Calculated properties

Q: What does r2SCAN with HSE06 band edges give for Pd on Si's site in HfSiO4 (space group I41/amd) (remark: less sure for a partly filled d or f shell; the host's gap may be too narrow)?
A: The transition level above valence band (+1/0) is 1.44 eV, the transition level below conduction band (+1/0) is 5.81 eV, the transition level above valence band (0/-1) is 2.57 eV, the transition level below conduction band (0/-1) is 4.67 eV, the transition level above valence band (-1/-2) is 3.84 eV and the transition level below conduction band (-1/-2) is 3.41 eV.

Task: estimate the r2SCAN+rVV10 result for an adatom of Mg on free-standing monolayer 2H-MoSe2 (remark: such values missed their lab check).
Answer: transition level above valence band (+2/+1) -0.61 eV, transition level below conduction band (+2/+1) 2.18 eV, transition level relative to the vacuum level (+2/+1) -6.19 eV, transition level above valence band (+1/0) 0.90 eV, transition level below conduction band (+1/0) 0.67 eV and transition level relative to the vacuum level (+1/0) -4.68 eV

Task: estimate the DD-RSH-CAM result for a Ce atom occupying a Mg lattice site in magnesium aluminium oxide spinel (remark: less sure for a partly filled d or f shell; the host's gap may be too wide; not checked against measurements).
Answer: transition level above valence band (+2/+1) 3.97 eV, transition level below conduction band (+2/+1) 5.26 eV, transition level above valence band (+1/0) 8.92 eV and transition level below conduction band (+1/0) 0.32 eV

Task: estimate the DFT-HSE06 result for a Na interstitial neighboring a Sn atom occupying a Si lattice site in alpha-quartz silicon(IV) oxide (most stable configuration of each charge state) (remark: not checked against measurements).
Answer: transition level above valence band (+1/0) 4.81 eV